Simulation summary

1. BaSrZnTeO6 (space group P4/nmm), (101) surface: band alignment (HSE06, as a correction to r2SCAN+rVV10) (remark: about 1.1 eV less on a face of like energy) minimum HSE06 band-edge margin of the lowest-energy surface for straddling the water redox potentials at neutral pH 0.67 eV